Calculated properties

## SrYPt4Si4 (No. 99)
r2SCAN meta-GGA results
volume: 17.7 Å³/atom

## BaNi2Cu (No. 160)
r2SCAN meta-GGA results
plasma frequency: 4.28 eV
rms Fermi velocity: 5.03 ×10⁵ m/s
resistivity times mean free path: 15.2 ×10⁻¹⁶ Ω m²
lowest plasma frequency: 2.42 eV
highest plasma frequency: 4.96 eV
resistivity times mean free path along best axis: 11.4 ×10⁻¹⁶ Ω m²

## CoNiPt4 (No. 123)
r2SCAN meta-GGA results
magnetic moment: 0.76 μB/atom

## Ba8SbAs3Br4 (No. 166)
r2SCAN+rVV10 results
electrons per atom (filled shells, As 4s): 1.8
band centre from the valence band top (filled shells, As 4s): -8.41 eV
electrons per atom (filled shells, As 4p): 5.0
band centre from the valence band top (filled shells, As 4p): -0.47 eV
electrons per atom (filled shells, Br 4p): 5.8
band centre from the valence band top (filled shells, Br 4p): -4.29 eV

## ZnGeN2 (No. 14)
r2SCAN meta-GGA results
mean Bader basin volume (Zn): 10.8 Å³
mean Bader basin volume (Ge): 9.1 Å³
mean Bader basin volume (N): 13.9 Å³

## CsKZnCl4 (P21/m)
r2SCAN+rVV10 results
electron mass (at 4° from c): 0.43 m_e
electron mass (along b): 0.44 m_e
electron mass (at 4° from the normal to the bc plane): 0.46 m_e

## AlSe (No. 160)
r2SCAN+rVV10 results
hole mass (in the ab plane): 3.2 m_e
hole mass (along c): 0.21 m_e

## Ta2CAs (P63/mmc)
r2SCAN meta-GGA results
remark: metallic, and in good metals electrons carry most of the heat
bulk over shear modulus: 1.68
longitudinal sound speed: 5.63 km/s
transverse sound speed: 3.25 km/s
mean sound speed: 3.60 km/s
Debye temperature: 443 K
minimum lattice thermal conductivity: 1.2 W/(m K)

## La3NiGa8Al2 (Pmmm)
r2SCAN meta-GGA results
absorption of a small sphere in water (400 to 700 nm): 12 μm²/μm³
absorption of a small sphere in water (700 to 1350 nm): 4.2 μm²/μm³

## Bi2FeSbO8 (No. 65)
r2SCAN+U results
remark: metallic, and in good metals electrons carry most of the heat
bulk over shear modulus: 2.34
longitudinal sound speed: 5.82 km/s
transverse sound speed: 3.03 km/s
mean sound speed: 3.40 km/s
Debye temperature: 428 K
minimum lattice thermal conductivity: 1.2 W/(m K)

## CrPS4 (P-1)
r2SCAN+rVV10 shifted to the HSE06 gap results
refractive index at long wavelengths: 2.45
electronic permittivity: 5.98
refractive index at 589 nm: 2.63
birefringence at long wavelengths: 0.486
birefringence at 589 nm: 0.639
onset of direct absorption at 1 per μm: 2.63 eV

## SrIn2Sn (P21/m)
r2SCAN meta-GGA results
states at the Fermi level per eV per atom of its element (Sr 4d): 0.29
states at the Fermi level per eV per atom of its element (In 5s): 0.063
states at the Fermi level per eV per atom of its element (In 5p): 0.24
states at the Fermi level per eV per atom of its element (Sn 5s): 0.045
states at the Fermi level per eV per atom of its element (Sn 5p): 0.16